First-principles data

We ran GGA-PBE on Ba2AlTaO6 (P4/mmm) (remark: doubtful) and found that its mean electron mass is 0.43 electron masses.
When KLi7O4 (P-43m) is calculated with PBE+D2, the mean electron mass is 0.63 electron masses.
We ran vdW-DF-cx on S₃Se₅Sn₃Ti (P3m1) (biaxial ε∥ = -0.5%, (0001) plane) (remark: doubtful: the gap is so narrow that the bands may be inverted) and found that its mean electron mass is 0.77 electron masses.
When MoWS2Se2 (P-6m2) is calculated with optB86b-vdW, the mean electron mass is 0.63 electron masses.
We ran revPBE on LaMg₂O₆Ta (R-3) and found that its mean electron mass is 1.60 electron masses.
When a sheet of PtSe2 is calculated with r2SCAN meta-GGA, the mean electron mass is 0.31 electron masses.
We ran GGA-PBEsol on hexagonal GaInO₃ (P6₃/mmc) and found that its mean electron mass is 0.19 electron masses.
When O₅TaV (P2₁/m) (biaxial ε∥ = +1.2%, (001) plane) is calculated with GGA-PBEsol (remark: doubtful), the mean electron mass is 2.51 electron masses.
We ran GGA-PBE on O₆PbSr₂Ti (P4/mmm) (remark: doubtful: the gap is so narrow that the bands may be inverted) and found that its mean electron mass is 0.19 electron masses.
We ran DFT-LDA on BO₄P (I222) (+1.5% strain applied along the [100] axis) and found that its mean electron mass is 0.65 electron masses.
We ran DFT-LDA on ordered Sc₀.₅In₀.₃₇₅Ga₀.₁₂₅N (Pm) (remark: doubtful) and found that its mean electron mass is 0.31 electron masses.
We ran DFT-LDA on ordered CdTe₀.₂₅S₀.₇₅ (P-43m) and found that its mean electron mass is 0.07 electron masses.